At the optB88-vdW level, MgZnCdSe2Te in P1 (remark: doubtful: it includes the strain energy of another functional's geometry) shows an energy of mixing ΔE_mix (reference states: MgZn2Se2Te and MgCd2Se2Te, both in space group Cm) of 1.347 meV atom⁻¹.